DFT results

Q: What does DFT (PBEsol) give for tetragonal NbCuAl2 in P4/mmm, No. 123?
A: The D(E) averaged from about 0.4 eV below to about 0.4 eV above E_F is 0.291 states/eV per atom.

Task: estimate the DFT-LDA result for a neutral Si vacancy (site 3 of 9) in Sn2GeSi9 in P3m1 (48-atom cell).
Answer: D(E) averaged from about 0.4 eV below to about 0.4 eV above E_F 0.184 states/eV per atom

Q: What does HSE12s give for the Mo_Ti defect in tetragonal ordered Hf0.25Zr0.25Ti0.5N in P4/mmm, No. 123 (1 in every 8 substituted)?
A: The D(E) averaged from about 0.4 eV below to about 0.4 eV above E_F is 0.348 states/eV per atom.

Q: What does DFT (PBEsol) give for a neutral In vacancy (next to 2 In, 6 Ni and 1 Sn) in Ni2InSn in Pmm2 (24-atom cell)?
A: The D(E) averaged from about 0.4 eV below to about 0.4 eV above E_F is 0.547 states/eV per atom.

Task: estimate the vdW-DF2 result for the O_N defect in cubic Cr3PdN in Pm-3m, No. 221 (25% O-doped) (remark: not the ground state; doubtful).
Answer: D(E) averaged from about 0.4 eV below to about 0.4 eV above E_F 1.261 states/eV per atom

Q: What does r2SCAN+SOC give for Ta substituting for Cu in Sr2CuO3 in Immm (1 in 5)?
A: The D(E) averaged from about 0.4 eV below to about 0.4 eV above E_F is 0.159 states/eV per atom.

Q: What does SCAN give for Zn substituting for Si (5-fold site) in YIr2Si2 in P4/nmm (25% Zn)?
A: The D(E) averaged from about 0.4 eV below to about 0.4 eV above E_F is 0.494 states/eV per atom.

Q: What does r2SCAN-L give for the Ag_Mg defect in tetragonal MgWPt2 in P4/mmm, No. 123 (1 in every 8 substituted)?
A: The D(E) averaged from about 0.4 eV below to about 0.4 eV above E_F is 0.490 states/eV per atom.

Task: estimate the r2SCAN+SOC result for the Ge_Bi defect in monoclinic Sr4GaBi in C2/c, No. 15 (1 in every 4 substituted).
Answer: D(E) averaged from about 0.4 eV below to about 0.4 eV above E_F 0.651 states/eV per atom

Q: What does r2SCAN+rVV10+SOC give for orthorhombic Pd4Ni2Ge2Si in Amm2, No. 38?
A: The D(E) averaged from about 0.4 eV below to about 0.4 eV above E_F is 0.269 states/eV per atom.

Task: estimate the HSE06 hybrid DFT result for orthorhombic Ru3Co3Ge2Si4 in Amm2, No. 38.
Answer: D(E) averaged from about 0.4 eV below to about 0.4 eV above E_F 0.217 states/eV per atom, spin polarization P close to the Fermi level 33.22 % and highest spin moment of any atom 1.394 μB

Task: estimate the DFT (PBEsol) result for the V_Zn[0] defect in tetragonal CaLa2Zn in P4mm, No. 99 (periodic cell with 32 atoms).
Answer: D(E) averaged from about 0.4 eV below to about 0.4 eV above E_F 1.173 states/eV per atom

Q: What does DFT (PBEsol) give for the Ga_i[0] defect in orthorhombic SrAg2GaSn in Imm2, No. 44 (periodic cell with 25 atoms)?
A: The D(E) averaged from about 0.4 eV below to about 0.4 eV above E_F is 0.354 states/eV per atom.

Q: What does DFT-LDA give for the V_O[0] defect (site 3 of 3) in monoclinic La3InO3 in C2/m, No. 12 (periodic cell with 28 atoms) (remark: doubtful)?
A: The D(E) averaged from about 0.4 eV below to about 0.4 eV above E_F is 0.363 states/eV per atom.

Q: What does r2SCAN meta-GGA give for monoclinic GaBPSb in Cm, No. 8?
A: The D(E) averaged from about 0.4 eV below to about 0.4 eV above E_F is 0.057 states/eV per atom.

Task: estimate the HSE06 hybrid DFT result for Li substituting for Pd (site 1 of 2) in D022 NbPd3 in I4/mmm (3.7% Li).
Answer: D(E) averaged from about 0.4 eV below to about 0.4 eV above E_F 0.362 states/eV per atom

Q: What does HSE03 give for the Sn_Ge defect (next to 3 Ir) in hexagonal Mg4IrPdGe2 in P-6m2, No. 187 (25% Sn-doped)?
A: The D(E) averaged from about 0.4 eV below to about 0.4 eV above E_F is 0.176 states/eV per atom.

Task: estimate the r2SCAN-L result for the V_Sr[0] defect in tetragonal Sr2Ir4SnSb3 in P-4m2, No. 115 (periodic cell with 30 atoms).
Answer: D(E) averaged from about 0.4 eV below to about 0.4 eV above E_F 0.574 states/eV per atom

Task: estimate the DFT (PBEsol) result for the V_Al[0] defect (2-fold site) in hexagonal BaFe2Al9 in P6/mmm, No. 191 (periodic cell with 24 atoms).
Answer: D(E) averaged from about 0.4 eV below to about 0.4 eV above E_F 0.630 states/eV per atom, spin polarization P close to the Fermi level -11.24 %, total spin magnetic moment of the cell 1.766 μB and highest spin moment of any atom 1.099 μB

Task: estimate the HSE06 hybrid DFT result for the Hf_Zr[0] defect (site 3 of 3) in monoclinic HfZr6N7 in C2/m, No. 12 (periodic cell with 28 atoms).
Answer: D(E) averaged from about 0.4 eV below to about 0.4 eV above E_F 0.267 states/eV per atom

Task: estimate the vdW-DF3-opt2 result for the Ag_Sn defect in cubic IrSn2 in Fm-3m, No. 225 (1 in every 16 substituted).
Answer: D(E) averaged from about 0.4 eV below to about 0.4 eV above E_F 0.486 states/eV per atom

Q: What does r2SCAN+D3(BJ) give for Ti substituting for Hf (site 2 of 3) in Hf3ZrTaS10 in P3m1 (1 in 9)?
A: The D(E) averaged from about 0.4 eV below to about 0.4 eV above E_F is 0.256 states/eV per atom.

Q: What does DFT (PBEsol) give for the Co_Pd defect in tetragonal SrPdAgGe2 in I-4m2, No. 119 (1 in every 5 substituted)?
A: The D(E) averaged from about 0.4 eV below to about 0.4 eV above E_F is 0.501 states/eV per atom, the spin polarization P close to the Fermi level is -4.27 %, the total spin magnetic moment of the cell is 0.514 μB and the highest spin moment of any atom is 0.563 μB.

Task: estimate the r2SCAN+SOC result for the Lu_Ru defect in B2 ruthenium monoaluminide in Pm-3m, No. 221 (1 in every 16 substituted).
Answer: D(E) averaged from about 0.4 eV below to about 0.4 eV above E_F 0.715 states/eV per atom